Simulation summary

Compound & Symmetry & Case & Method & Remark & Energy relative to the P1 order with 58% unlike pairs [meV/atom] \\
\hline
rhombohedral ordered RhAl0.625Ga0.375 & R3 & - & r2SCANh & doubtful: it includes the strain energy of another functional's geometry & -1.097 \\
Fe2Si8As3P5 & P1 & P1 order with 53% unlike pairs & r²SCAN & - & -5.585 \\